Calculated properties

crystal; space group; system; method; remark; result
ordered In₀.₅Ga₀.₅Sb; Cm, no. 8; Al at the Ga position (6-fold site), 1-in-8 replacement; r2SCAN; -; density of states within about 0.4 eV of the Fermi energy 0.363 states/eV per atom
ordered PtGe₀.₂₅Si₀.₇₅; Pm, no. 6; -; optB88-vdW; doubtful: it includes the strain energy of another functional's geometry; heat of formation -0.54 eV atom⁻¹
ordered PbTe₀.₇₅S₀.₂₅; Pm-3m, no. 221; -; LDA; -; mean atomic volume 30.3 Å³/atom
CuFeO₃Sr(010) surface; Amm2, no. 38; 5.9-Å-thick slab; PBEsol; -; "density of states within about 0.2 eV of the Fermi energy 0.433 states/eV per atom; spin polarisation near the Fermi level -51.46 %; maximum site-projected spin moment 2.661 μ_B"
TiPtSi2; Pmn21; (100) surface, 8.0 Å film; RPBE; doubtful: it includes the strain energy of another functional's geometry; surface energy σ 0.83 J m-2
MoN₂Ti(10-10) surface; P-3m1, no. 164; 4.9-Å-thick slab; PBE; -; surface energy σ 1.84 J m-2
K4CdAsP; R3m; -; PBEsol; -; "harmonic average of the effective mass of holes over crystal directions 2.015 mₑ; Voigt–Reuss–Hill shear modulus 8.23 GPa; polycrystalline Young's modulus (Hill) 21.19 GPa; maximum phonon frequency at Γ (simulation cell) 334.0 cm-1; energy of mixing ΔE_mix (reference states: K₄CdP₂ and K₄CdAs₂, both in space group R-3m) 0.934 meV/atom; Poisson's ratio (Voigt–Reuss–Hill average) 0.288"
CuPt-ordered GaP₀.₅As₀.₅(11-20) surface; R3m, no. 160; 9.8-Å-thick slab; r2SCAN; -; surface energy σ 0.80 J m-2